substitutional Cu on the Sc site at the Σ5 (310)[001] symmetric tilt grain boundary in L1₂-ordered Al<sub>3</sub>Sc, solute swapped for a Sc atom 0.6 Å from the plane of the boundary, one per 1.06 nm² of boundary area; r²SCAN (remark: not checked against measurements; the solute relaxes over 1 Å off that site); segregation energy from a substitutional site in bulk Al3Sc (negative if bound): -0.62 eV